DFT results

gas-phase oxidative addition Pt(acac)2 + H2O → PtH(acac)2(OH), acac: acetylacetonate
functional: ωB97X-D3(BJ)
Hirshfeld charge on the Pt in the first reactant: 0.34 e
O-H distance (reacting bond in the second reactant): 0.96 Å
O-H Mayer bond order (reacting bond in the second reactant): 1.00
Hirshfeld charge on the O in the second reactant: -0.33 e